Simulation summary

In the lab, LiCl (Fm-3m) shows a band gap of 9.5 eV (approximate, exciton absorption not clearly separated, optical absorption). According to PBE+D3, rock-salt LiCl (Fm-3m) has a calculated min. direct gap of 6.516 eV.
According to r²SCAN+D3(BJ), a neutral Na vacancy in NaLiAl2Se4 (C2221) (32-atom cell, from the pure elements) has an E_f of 3.5 eV.